DFT results

According to r2SCAN, RhPt$_{6}$Cu (P4/mmm) has a log moment slope with log volume of 2.72 and a hydrostatic bulk modulus of 253 GPa.